| crystal | symmetry | case | theory | remark | surface energy [J/m²] | expt. |
|---|---|---|---|---|---|---|
| orthorhombic CuSr2O3 | Immm | (001) slab, 19.0 Å film | r2SCAN meta-GGA | doubtful | 0.74 | - |
| CoNiGeSi | Pmn21 | (010) surface, 10.5 Å film | r2SCAN meta-GGA | - | 2.31 | - |
| MoCoSi | F-43m | (110) surface, 5.8 Å film | RPBE | doubtful: it includes the strain energy of another functional's geometry | 1.91 | - |
| hexagonal WTaN2 | P-6m2 | (11-20) slab, 5.8 Å film | PET-OMat-S (machine-learned potential) | - | 1.96 | - |
| Mn2ZnAl | P4/mmm | (110) surface, 5.7 Å film | DFT (PBEsol) | - | 2.07 | - |
| rutile SnO2 | P42/mnm | (100) surface, 12.1 Å film | DFT-LDA | doubtful: it includes the strain energy of another functional's geometry | 1.52 | - |
| orthorhombic tridymite (SiO2) | C2221 | (110) slab, 13.2 Å film | DFT (PBE) | - | 1.72 | SiO2 (phase not stated): mean surface energy 0.287 J/m² (surface free energy in vacuo) |
| L11 AgPt | - | (10-10) slab, 6.5 Å film | DFT (PBE) | - | 1.30 | - |
| orthorhombic HPbOBr | Pnma | (100) slab, 10.9 Å film | r2SCAN meta-GGA | - | 0.36 | - |
| rutile-type WO2 | - | (100) slab, 5.0 Å film | DFT (PBEsol) | doubtful: it includes the strain energy of another functional's geometry | 1.96 | - |
| monoclinic PdPtSi2 | P21/m | (010) slab, 7.2 Å film | PET-OMAD-S (machine-learned potential) | - | 1.63 | - |
| HfTiO4 | C2/m | (110) surface, 7.2 Å film | MACE-MPA-0 (machine-learned potential) | - | 0.54 | - |
| orthorhombic PdPtGeSi | Pmc21 | (010) slab, 18.3 Å film | PET-OMAD-S (machine-learned potential) | - | 1.65 | - |
| hexagonal ReNbSi | P-62m | (10-10) slab, 11.8 Å film | CHGNet 0.3.0 (machine-learned potential) | - | 1.30 | - |
| orthorhombic Co3Ir | Cmc21 | (110) slab, 8.7 Å film | DFT (PBE) | - | 2.69 | - |
| monoclinic Au5Li2 | C2/m | (100) slab, 9.4 Å film | DFT (PBE) | doubtful: it includes the strain energy of another functional's geometry | 0.60 | - |